Simulation summary

We ran PBE+D3(BJ) on an ultrathin sheet of trigonal GeSSe (space group P3m1) (2 layers thick) and found that its cleavage energy is 0.4 J/m².
We ran PBE+D3(BJ) on an ultrathin sheet of trigonal TaPbPCl (space group P3m1) (2 layers thick) and found that its cleavage energy is 0.4 J/m².
We ran vdW-DF-C09 on an ultrathin sheet of monoclinic Hf2ZrS6 (space group C2/m) (layer number N = 1) and found that its cleavage energy is 0.5 J/m².
We ran rev-vdW-DF2 on an ultrathin sheet of orthorhombic WMoO6 (space group Amm2) (layer number N = 1) and found that its cleavage energy is 0.3 J/m².